DFT results

non-crystalline Si₂N₂O, reaction Si-N + H2 → Si-H + H-N of one molecule with one Si-N bond, attack at Si bearing 1 O and 3 N, one 1.73 Å bond chosen as representative, leaving N attached to 3 Si with its other bonds 86° and 119° from it
functional: r2SCAN+rVV10
remark: a learned potential made the glass; the attacked bond doesn't fully break
ZPE correction to the reaction energy (from the gas-phase molecule and pristine glass): 0.33 eV

clean Ge(001)-2×1 whose outermost atomic layer is Sb, reaction 2 Sb (top layer) → Sb2(g) + a dimer vacancy (desorption of a group V dimer) at the two atoms of one dimer (bare Sb and bare Sb), lateral cell area of 2.56 nm²
functional: r2SCAN+rVV10
remark: for the first to leave a perfect terrace
ZPE(separated products) − ZPE(initial state): -0.06 eV

otherwise clean Si(001)-2×1, with its top layer of Ge, reaction SiHCl* → SiH* + Cl* (decomposition of an adsorbed fragment; the group's Cl moves to a surface Ge atom that is three or more bonds from its site) bridging neighbouring atoms of two dimers in one row (Ge and Ge), 2.36 nm² cell
functional: r2SCAN+rVV10
remark: a state with two lone dangling bonds may have a lower, spin-polarized form; the initial surface has a lower form
ZPE(final state) − ZPE(initial state): -0.02 eV

Ir(111) at zero adsorbate coverage, etch step ClF3(g) → Cl (on 3 Ir) + 3 F (each on 1 Ir) (ClF3 breaking its Cl-F bond), A = 1.02 nm² per surface cell
functional: r2SCAN+rVV10
ZPE correction to the reaction energy (separated reactants → product): -0.01 eV

amorphous InGaZnO₄ with an areal OH density of 6.9 groups/nm², reaction O-H* + O-Mg(C5H5)* → (O)2Mg* + CpH (later ligand exchange; following O-H* + MgCp2 → O-Mg(C5H5)* + CpH; the grafted Mg is bonded to one O and one OH of the surface), lateral cell area of 1.16 nm²
functional: r2SCAN+rVV10
remark: may be largely strain; one patch of a glass that a learned potential made
ZPE(separated products) − ZPE(initial state): -0.04 eV

β-Si₃N₄(0001) substrate with reactive-site densities of 6.0 NH₂/nm² and 6.0 NH/nm², reaction N-H* + Si2Cl6 → N-Si(SiCl3)Cl2* + HCl (first ligand exchange; SiCl3 = trichlorosilyl), lateral cell area of 1.50 nm²
functional: r2SCAN+rVV10
remark: other bonds change too
difference in zero-point energy between the separated products and the separated reactants (products minus reactants): -0.14 eV

Si₄₄N₆₂H₂₆ supercell representing amorphous SiN:H with 20 at% H, reaction Si-H + H2 → Si-H + H2 of one molecule with one Si-H bond, at one 1.47 Å Si–H bond selected for a low product energy, attacked Si coordinated by 1 H and 3 N, leaving H by 1 Si
functional: r2SCAN+rVV10
remark: the glass is a bond-switching model; an exchange, so it measures only a rearrangement of the glass
zero-point contribution to the reaction energy (referenced to the isolated molecule and the empty glass, by-product in the gas phase): 0.00 eV

Si(001) 2×1 surface without co-adsorbates, reaction OH* → O* + H* (decomposition of an adsorbed fragment; the group's H moves to a surface Si atom that is two bonds from its site, and its O atom bonds to a surface Si atom that is bonded to its site) at the two atoms of one dimer (Si-OH and Si-H), lateral cell area of 2.36 nm²
functional: r2SCAN+rVV10
ZPE(final state) − ZPE(initial state): -0.05 eV